First-principles data

When the (10-10) Sc₃NiGa₃Ge₂ surface (#189) (5.7 Å film) is calculated with r2SCAN, the mean distance to the nearest neighbour is 2.576 Å, the distance between the film's outermost nuclei is 4.360 Å and the shortest distance between two atoms is 2.533 Å.
We ran sX-LDA on the (1 1 0) Ca₂Nb₂O₇ surface (#12) (10.9 Å film) and found that its theoretical smallest direct gap is 5.420 eV.
We ran r2SCAN on Hf₃WPd₄Si₄ (#6) and found that its formation energy is -0.78 eV per atom.
We ran HSE06 on Ca₂LaInS₄ (#10) and found that its theoretical band gap is 0.45 eV.
When the (11-20) Co₂AgAl₄ surface (#166) (5.6 Å film) is calculated with MS0 (remark: doubtful: it includes the strain energy of another functional's geometry), the surface energy is 1.48 J/m².
We ran HSE06 on a neutral missing S atom in Zn₄S₂SeTe (#115) (32-atom cell) and found that its mean outward shift of the defect site's first shell of neighbours is 0.031 Å and its largest shift of a host atom is 0.767 Å.
We ran PBEsol on MnPd₂Ga (#139) and found that its density of states within about 0.2 eV of the Fermi level is 0.329 states/eV per atom, its mean Fermi velocity is 5.594 10⁵ m/s, its spin polarisation near the Fermi level is -10.27 %, its shear modulus (Hill average) is 59.99 GPa, its Young's modulus (Hill average) is 161.0 GPa and its elastic constant C11 is 210.7 GPa.
When a neutral S vacancy (site 4 of 4) in Pb3SnS4 (Pm) (32-atom cell, from the pure elements) is calculated with rVV10, the formation energy is 2.22 eV.
When the (0 0 1) ZrPdIn₂ surface (#63) (10.4 Å film) is calculated with LDA (remark: doubtful: it includes the strain energy of another functional's geometry), the surface energy is 1.75 J/m².
When Ag₂Sn₃Se₈ (#12) is calculated with r2SCAN, the formation energy is -0.24 eV per atom.
We ran r2SCAN on CaNi₄Ga₆ (#187) and found that its elastic constant C33 is 196.3 GPa, its elastic constant C44 is 51.60 GPa, its Poisson's ratio (Hill average) is 0.317, its longitudinal speed of sound in a polycrystal is 5.074 km/s, its transverse speed of sound in a polycrystal is 2.629 km/s and its elastic Debye temperature is 358.0 K.
We ran HSE06 on neutral As on the Au site in Ti₄AuC₂As (#187) (32-atom cell, from the pure elements) (remark: doubtful: it includes the strain energy of another functional's geometry) and found that its formation energy is -0.85 eV.
We ran HSE06 on MgY₂Pd₃Al₄ (#115) and found that its density of states within about 0.4 eV of the Fermi level is 0.490 states/eV per atom.
We ran vdW-DF3-opt2 on a neutral N vacancy in Mo3Ni2N (P4132) (24-atom cell, from the pure elements) (remark: doubtful: it includes the strain energy of another functional's geometry) and found that its formation energy is 2.47 eV.
We ran BLYP on the (1 1 0) CaLa₄Ag₅ surface (#123) (5.2 Å film) (remark: doubtful) and found that its density of states within about 0.2 eV of the Fermi level is 1.431 states/eV per atom.
We ran HSE06 on a neutral missing Pd atom in SrPd₂ZnGa (#119) (25-atom cell, from the pure elements) (remark: doubtful: it includes the strain energy of another functional's geometry) and found that its formation energy is 1.69 eV.